Simulation summary

- monoclinic HfO2 (P21/c), In on Hf's site next to a vacancy of O, in its lowest form at each charge: DD-r2SCAN (remark: not checked against measurements) lowest principal value of the elastic dipole (positive if it expands the crystal) (charge +1, Fermi level at the valence band top) -2.5 eV, middle principal value of the elastic dipole (positive if it expands the crystal) (charge +1, Fermi level at the valence band top) 2.6 eV, highest principal value of the elastic dipole (positive if it expands the crystal) (charge +1, Fermi level at the valence band top) 5.1 eV
- theta-aluminum oxide, F-F pair (F_O–F_O), most stable configuration of each charge state: DD-r2SCAN (remark: not checked against measurements) lowest principal value of the elastic dipole (positive if it expands the crystal) (charge 0) 3.5 eV, middle principal value of the elastic dipole (positive if it expands the crystal) (charge 0) 9.1 eV, highest principal value of the elastic dipole (positive if it expands the crystal) (charge 0) 11.5 eV
- gallium(III) nitride, Be-Sn pair (Be_Ga–Sn_Ga), most stable configuration of each charge state: r²SCAN (remark: not checked against measurements) lowest principal value of the elastic dipole (positive if it expands the crystal) (charge 0) -1.4 eV, middle principal value of the elastic dipole (positive if it expands the crystal) (charge 0) -1.0 eV, highest principal value of the elastic dipole (positive if it expands the crystal) (charge 0) -0.5 eV
- ordered Hf0.5Zr0.5O2 (Pc), W-Y pair (W_Hf–Y_Hf), ordered alloy, ground-state structure in each charge state: r²SCAN (remark: the supercell may bias an open shell's anisotropy; not checked against measurements) lowest principal value of the elastic dipole (positive if it expands the crystal) (charge 0) 1.9 eV, middle principal value of the elastic dipole (positive if it expands the crystal) (charge 0) 4.4 eV, highest principal value of the elastic dipole (positive if it expands the crystal) (charge 0) 5.9 eV
- alpha-quartz SiO2 (P3221), Mg on Si's site next to Sn on Si's site, in its lowest form at each charge: HSE (remark: the supercell may bias an open shell's anisotropy; not checked against measurements) lowest principal value of the elastic dipole (positive if it expands the crystal) (charge -1, Fermi level at the valence band top) -4.8 eV, middle principal value of the elastic dipole (positive if it expands the crystal) (charge -1, Fermi level at the valence band top) 2.4 eV, highest principal value of the elastic dipole (positive if it expands the crystal) (charge -1, Fermi level at the valence band top) 11.4 eV
- monoclinic gallium(III) oxide, Ca-Si pair (Ca_Ga–Si_Ga), most stable configuration of each charge state: HSEsol (remark: not checked against measurements) lowest principal value of the elastic dipole (positive if it expands the crystal) (charge 0) 5.1 eV, middle principal value of the elastic dipole (positive if it expands the crystal) (charge 0) 8.9 eV, highest principal value of the elastic dipole (positive if it expands the crystal) (charge 0) 11.7 eV
- 4H-silicon carbide, pair made of Al replacing Si and vanadium replacing Si, most stable configuration of each charge state: DD-r2SCAN (remark: not checked against measurements) lowest principal value of the elastic dipole (positive if it expands the crystal) (charge -1, Fermi level at the valence band top) 9.3 eV, middle principal value of the elastic dipole (positive if it expands the crystal) (charge -1, Fermi level at the valence band top) 10.5 eV, highest principal value of the elastic dipole (positive if it expands the crystal) (charge -1, Fermi level at the valence band top) 13.5 eV
- rhombohedral LaAlO3 (R-3c), F on O's site next to N on O's site, in its lowest form at each charge: r²SCAN (remark: rough, as the host's stress is far from linear; not checked against measurements) lowest principal value of the elastic dipole (positive if it expands the crystal) (charge 0) 1.8 eV, middle principal value of the elastic dipole (positive if it expands the crystal) (charge 0) 2.6 eV, highest principal value of the elastic dipole (positive if it expands the crystal) (charge 0) 7.2 eV
- gallium(III) phosphide, Sb interstitial defect (Sb_i), ground-state configuration along the migration path: HSE (remark: a rival form or path lies close; not checked against measurements) lowest principal value of the elastic dipole (positive if it expands the crystal) (charge +1, Fermi level at the valence band top) 11.7 eV, middle principal value of the elastic dipole (positive if it expands the crystal) (charge +1, Fermi level at the valence band top) 18.3 eV, highest principal value of the elastic dipole (positive if it expands the crystal) (charge +1, Fermi level at the valence band top) 29.7 eV
- silicon, As-Se pair (As_Si–Se_Si), most stable configuration of each charge state: HSE lowest principal value of the elastic dipole (positive if it expands the crystal) (charge +1, Fermi level at the valence band top) 0.9 eV, middle principal value of the elastic dipole (positive if it expands the crystal) (charge +1, Fermi level at the valence band top) 0.9 eV, highest principal value of the elastic dipole (positive if it expands the crystal) (charge +1, Fermi level at the valence band top) 13.8 eV
- monoclinic ZrO2 (P21/c), F on O's site next to Ge on Zr's site, in its lowest form at each charge: r²SCAN (remark: not checked against measurements) lowest principal value of the elastic dipole (positive if it expands the crystal) (charge +1, Fermi level at the valence band top) -7.4 eV, middle principal value of the elastic dipole (positive if it expands the crystal) (charge +1, Fermi level at the valence band top) -5.9 eV, highest principal value of the elastic dipole (positive if it expands the crystal) (charge +1, Fermi level at the valence band top) 5.4 eV
- germanium, vacancy-F pair (V_Ge–F_i), most stable configuration of each charge state: r²SCAN lowest principal value of the elastic dipole (positive if it expands the crystal) (charge +1, Fermi level at the valence band top) -6.8 eV, middle principal value of the elastic dipole (positive if it expands the crystal) (charge +1, Fermi level at the valence band top) -2.2 eV, highest principal value of the elastic dipole (positive if it expands the crystal) (charge +1, Fermi level at the valence band top) 7.5 eV
- cubic calcium fluoride, Ni interstitial defect (Ni_i), ground-state configuration along the migration path: r²SCAN (remark: not checked against measurements) lowest principal value of the elastic dipole (positive if it expands the crystal) (charge 0) 7.2 eV, middle principal value of the elastic dipole (positive if it expands the crystal) (charge 0) 13.3 eV, highest principal value of the elastic dipole (positive if it expands the crystal) (charge 0) 17.7 eV
- hafnon (hafnium orthosilicate), Al-H pair (Al_Si–H_i), most stable configuration of each charge state: DD-r2SCAN (remark: the supercell may bias an open shell's anisotropy; not checked against measurements) lowest principal value of the elastic dipole (positive if it expands the crystal) (charge +1, Fermi level at the valence band top) 7.0 eV, middle principal value of the elastic dipole (positive if it expands the crystal) (charge +1, Fermi level at the valence band top) 8.5 eV, highest principal value of the elastic dipole (positive if it expands the crystal) (charge +1, Fermi level at the valence band top) 14.9 eV
- cubic Y2O3 (Ia-3), Fe on Y's site next to a vacancy of Y, in the lowest form on its migration path: GGA-PBEsol (remark: a rival form or path lies close; the supercell may bias an open shell's anisotropy; not checked against measurements) lowest principal value of the elastic dipole (positive if it expands the crystal) (charge -3, Fermi level at the valence band top) -1.4 eV, middle principal value of the elastic dipole (positive if it expands the crystal) (charge -3, Fermi level at the valence band top) 2.9 eV, highest principal value of the elastic dipole (positive if it expands the crystal) (charge -3, Fermi level at the valence band top) 10.9 eV
- rutile germania, Cr interstitial defect (Cr_i), ground-state configuration along the migration path: r²SCAN (remark: a rival form or path lies close; the supercell may bias an open shell's anisotropy; not checked against measurements) lowest principal value of the elastic dipole (positive if it expands the crystal) (charge +3, Fermi level at the valence band top) 12.5 eV, middle principal value of the elastic dipole (positive if it expands the crystal) (charge +3, Fermi level at the valence band top) 22.8 eV, highest principal value of the elastic dipole (positive if it expands the crystal) (charge +3, Fermi level at the valence band top) 41.2 eV